1. Mg2ZrTaN4 in Imma, Imma order with 46% unlike pairs: DFT (r2SCAN) DOS near E$_{F}$ (about ±0.4 eV) 0.207 states/eV per atom, energy relative to the P2/m ordering -5.637 meV/atom
2. ZrTi7Au2Ag2 in I4mm, +2.25% biaxial strain in the (001) plane: BEEF-vdW DOS near E$_{F}$ (about ±0.4 eV) 0.829 states/eV per atom
3. Mo2Re2S3Te5 in P3m1: DFT (r2SCAN) DOS near E$_{F}$ (about ±0.4 eV) 0.337 states/eV per atom, spin polarization around the Fermi energy 27.26 %, max. atomic spin moment m$_{s}$ 0.779 Bohr magnetons
4. Sr$_{2}$Ge$_{3}$Se$_{8}$ in C2/m: PBEsol+D3 DOS near E$_{F}$ (about ±0.4 eV) 0.304 states/eV per atom
5. PtPdV6Si4 in Pm, -1% uniaxial strain along [010]: HSE12s DOS near E$_{F}$ (about ±0.4 eV) 0.427 states/eV per atom
6. Fr9Bi2Sb in Immm, -0.75% biaxial strain in the (010) plane: DFT (PBEsol) DOS near E$_{F}$ (about ±0.4 eV) 0.568 states/eV per atom, strain energy per atom 0.113 meV/atom, average in-plane normal stress (+ tensile, − compressive) -0.049 GPa
7. MnFeCo16 in C2/m: DFT (r2SCAN) DOS near E$_{F}$ (about ±0.4 eV) 0.697 states/eV per atom, spin polarization around the Fermi energy -62.97 %, max. atomic spin moment m$_{s}$ 3.516 Bohr magnetons
8. AlBNP in P3m1: hybrid DFT (HSE06) DOS near E$_{F}$ (about ±0.4 eV) 0.112 states/eV per atom
9. Ir$_{2}$CoPdSi$_{2}$ in P3m1, (0001)-plane biaxial strain: -1%: optB88-vdW DOS near E$_{F}$ (about ±0.4 eV) 0.658 states/eV per atom, spin polarization around the Fermi energy -25.21 %, max. atomic spin moment m$_{s}$ 1.056 Bohr magnetons
10. SnPt$_{3}$Te$_{8}$ in P2/m, (010)-plane biaxial strain: -3%: TASK DOS near E$_{F}$ (about ±0.4 eV) 0.288 states/eV per atom
11. Sn$_{8}$Bi$_{2}$AsP$_{3}$ in Pm: DFT (LDA) DOS near E$_{F}$ (about ±0.4 eV) 0.376 states/eV per atom
12. Zr$_{3}$VSi$_{4}$C$_{8}$ in P1: optB88-vdW DOS near E$_{F}$ (about ±0.4 eV) 0.222 states/eV per atom
13. CaMnRuGe$_{2}$ in I$\bar{4}$m2, moments aligned in the same direction: DFT (PBEsol) DOS near E$_{F}$ (about ±0.4 eV) 0.511 states/eV per atom, spin polarization around the Fermi energy -9.83 %, max. atomic spin moment m$_{s}$ 2.701 Bohr magnetons
14. Lu9Al3O2 in P-3m1: DFT (PBEsol) DOS near E$_{F}$ (about ±0.4 eV) 0.701 states/eV per atom
15. ZnCoCr$_{3}$AlSe$_{8}$ in R3m: DFT (PBEsol) (remark: not the ground state) DOS near E$_{F}$ (about ±0.4 eV) 0.434 states/eV per atom, spin polarization around the Fermi energy -5.37 %, max. atomic spin moment m$_{s}$ 2.933 Bohr magnetons
16. Sc$_{5}$Ge$_{3}$ in P6$_{3}$/mcm: r²SCAN+SOC (remark: doubtful: the average over energy may be far from the value at the Fermi level itself, and can even change the other way) DOS near E$_{F}$ (about ±0.4 eV) 0.577 states/eV per atom
17. SrCaMg$_{2}$Cu$_{4}$ in P4/mmm, [100] axis strained uniaxially by +2%: DFT (LDA) DOS near E$_{F}$ (about ±0.4 eV) 0.428 states/eV per atom
18. SnNbPt2Se8 in P2/m: DFT (PBEsol) DOS near E$_{F}$ (about ±0.4 eV) 0.313 states/eV per atom
19. ZrW$_{4}$Se$_{10}$ in P$\bar{3}$m1: DFT (LDA) DOS near E$_{F}$ (about ±0.4 eV) 0.458 states/eV per atom
20. Nb$_{2}$VPt in P4$_{2}$/mmc, collinear AFM, moments changing sign from one (110) plane to the next: DFT (PBEsol) DOS near E$_{F}$ (about ±0.4 eV) 1.172 states/eV per atom, spin polarization around the Fermi energy 4.38 %, energy relative to the ferromagnetically initialized configuration 4.91 meV per V atom
21. Pd$_{2}$AgCu$_{3}$ in I4/mmm: r²SCAN+D3(BJ) DOS near E$_{F}$ (about ±0.4 eV) 0.261 states/eV per atom
22. Zr$_{2}$CrMnCo$_{2}$ in Cmcm: DFT (PBEsol) (remark: doubtful) DOS near E$_{F}$ (about ±0.4 eV) 1.200 states/eV per atom, spin polarization around the Fermi energy -6.34 %, G$_{Hill}$ 72.50 GPa, Hill-averaged Young's modulus 191.8 GPa, max. atomic spin moment m$_{s}$ 1.528 Bohr magnetons, VRH Poisson's ratio 0.323
23. In7Pb5 in Pmm2, +2.25% biaxial strain in the (001) plane: DFT (PBEsol) DOS near E$_{F}$ (about ±0.4 eV) 0.487 states/eV per atom, average in-plane normal stress (+ tensile, − compressive) 0.590 GPa
24. AuCu$_{2}$Sn$_{3}$ in P6$_{3}$/mmc: hybrid DFT (HSE06) DOS near E$_{F}$ (about ±0.4 eV) 0.261 states/eV per atom
25. Nb$_{11}$Ta in Cmmm: DFT (PBEsol) DOS near E$_{F}$ (about ±0.4 eV) 1.389 states/eV per atom
26. Ca$_{3}$Ag$_{2}$Sn$_{2}$As$_{4}$ in P$\bar{3}$m1: DFT (LDA) DOS near E$_{F}$ (about ±0.4 eV) 0.142 states/eV per atom
27. Sb3S4 in P63/m: DFT (PBEsol) DOS near E$_{F}$ (about ±0.4 eV) 0.391 states/eV per atom
28. Y$_{7}$In$_{2}$Se$_{3}$ in C2/m, (001)-plane biaxial strain: +3%: OFR2 (remark: doubtful: the average over energy may be far from the value at the Fermi level itself, and can even change the other way) DOS near E$_{F}$ (about ±0.4 eV) 0.840 states/eV per atom
29. W$_{7}$Co$_{6}$ in R$\bar{3}$m, +2.4% biaxial (10$\bar{1}$0) strain at constant perpendicular cell length: HSEsol DOS near E$_{F}$ (about ±0.4 eV) 0.531 states/eV per atom
30. Cu$_{3}$Ag$_{6}$In$_{2}$ in C2/m: DFT (LDA) DOS near E$_{F}$ (about ±0.4 eV) 0.294 states/eV per atom
31. Lu$_{2}$Ni$_{8}$ZnAu in P$\bar{4}$m2, constrained to the Sc$_{2}$Ni$_{8}$ZnAu lattice: DFT (PBEsol) DOS near E$_{F}$ (about ±0.4 eV) 0.878 states/eV per atom
32. MnRh$_{4}$Au in P$\bar{1}$: DFT (PBEsol) DOS near E$_{F}$ (about ±0.4 eV) 1.298 states/eV per atom, maximum zone-centre phonon frequency ω$_{max}$ of the modelled cell 231.0 1/cm, max. atomic spin moment m$_{s}$ 3.148 Bohr magnetons